- HfZr3N4 (P4/mmm), +2.4% biaxial strain in the (001) plane: LDA calculated VBM–CBM gap 0.00 eV